First-principles data

Task: estimate the HSE06 result for an O vacancy with added 2 H near the interface of SiO2 on the polar faces of 4H-SiC (2.6 Å into the amorphous SiO2 from interface 1, the Si face, (0001), of 4H-SiC against SiO2) (remark: one site in one model; includes a wider rearrangement of the stack; its rebonding leaves an atom further out short of a bond; this method missed its lab check).
Answer: thermodynamic charge-state transition energy (+2/0) measured from the valence band top of 4H-SiC 0.99 eV

Q: What does PBEsol on r2SCAN geometries give for gold in place of an titanium atom in amorphous TiN (mean over sites) (remark: not checked against measurements; a learned potential made the glass; some hops differ from the host atom's; some hops don't start from their lowest state; only 2 sites gave a value; sites were chosen for an easy hop of the host's atom)?
A: The binding energy with an adjacent titanium vacancy, positive when binding is favorable is -0.10 eV.

Task: estimate the harmonic transition-state theory on optB88-vdW//rev-vdW-DF2 result for the reaction Ru(EtCp)(dmpd)* → Ru(CH3C(CH2)CHC(CH2)CH2)(EtCp)* + H* on Ru(10-15) precovered with 1.2 dmpd per nm² (1.69 nm² cell, dmpd: 2,4-dimethylpentadienyl) (remark: the same calculation in rev-vdW-DF2 missed its lab check on clean surfaces' barriers; may be too fast, as any rise to the separated fragments isn't counted).
Answer: log10 of the forward rate constant in s⁻¹ at 200 °C 5.7, log10 of the forward rate constant in s⁻¹ at 300 °C 6.9 and log10 of the forward rate constant in s⁻¹ at 400 °C 7.7

Task: estimate the r2SCAN on HSE06 geometries result for scandium incorporated on the aluminum sublattice paired with lithium incorporated on the aluminum sublattice in wurtzite aluminum nitride (P6<sub>3</sub>mc) (charge +1, spin 3/2, about Cs symmetry, nucleus: Al with 4 N at 1.87 to 1.89 Å, 5.1 Å from the atom with the most spin, mean of 2 alike).
Answer: aluminum-27 nuclear quadrupole coupling eQV_zz/h 3.27 MHz and spin-up minus spin-down electron count in the atom's Voronoi cell -0.005 electrons

Q: What does rev-vdW-DF2 give for the reaction SiHI2* → SiHI* + I* on Sc/Si-terminated ScSi(010) (axes c < a < b) (remark: the saddle has no imaginary mode on a rigid slab; a reactant or product has no intact minimum; further bonds break past the saddle)?
A: The d(I–Si) at the transition state for the bond being cleaved is 2.98 Å, the net Bader charge of the adsorbate at the transition state is -1.10 e and the ΔZPE‡ (forward) is -0.01 eV.

Task: estimate the harmonic transition-state theory on r2SCAN+rVV10//rev-vdW-DF2 result for the reaction CHNH2* → CHNH* + H* on Al-terminated Ni2Al3(10-11) (remark: the same calculation in rev-vdW-DF2 missed its lab check on barriers).
Answer: log10 of the forward rate constant in s⁻¹ at 200 °C 2.8, log10 of the forward rate constant in s⁻¹ at 300 °C 4.7, log10 of the forward rate constant in s⁻¹ at 400 °C 6.0 and log10(k<sub>rev</sub>/s⁻¹) at 300 °C, per site at unit coverages -5.2

Q: What does transition-state theory on rev-vdW-DF2//r2SCAN+rVV10 give for the etch step (*N)2(*NH)SnF + HF(g) + H2O(g) → (*N)2SnF2···*NH2 + H2O(g) (HF adding across the Sn-N back bond (to *NH), with H2O as the proton's relay; Sn in place of the reacting Si atom) on β-Si<sub>3</sub>N<sub>4</sub>(0001) surface with 6.0 NH<sub>2</sub> groups and 6.0 NH groups per nm² (1.50 nm² cell) (remark: r2SCAN+rVV10 missed its lab check on barriers; a lower path may exist)?
A: The log10 k (k in s⁻¹, reaction from the adsorbed state, 25 °C) is -5.2, the log10 k (k in s⁻¹, reaction from the adsorbed state, 250 °C) is 2.1 and the log10 k (k in s⁻¹, reaction from the adsorbed state, 600 °C) is 6.0.

Q: What does PBEsol on HSE06 geometries give for boron incorporated on the carbon sublattice paired with aluminum incorporated on the silicon sublattice in 4H-silicon carbide (P6<sub>3</sub>mc) (4H polytype, charge +1, spin 1/2, on the hexagonal site of Si and the quasi-cubic site of C, about Cs symmetry, nucleus: B with 3 Si at 1.93 to 1.96 Å and 1 Al at 2.38 Å, part of the defect and with the most spin) (remark: this charge is never the stable one; probably depends on the cell's size)?
A: The isotropic ¹¹B hyperfine coupling constant is 4.04 MHz, the dipolar hyperfine coupling T of ¹¹B (A∥ = a<sub>iso</sub> + 2T) is 9.00 MHz, the ¹¹B quadrupolar coupling constant C<sub>Q</sub> is 4.23 MHz and the spin-up minus spin-down electron count in the atom's Voronoi cell is 0.123 electrons.